We ran optB88-vdW on PtPdSi2 (space group P21/m) and found that its density of electronic states g(E) within roughly 0.2 eV on either side of the Fermi level is 0.253 states/eV per atom.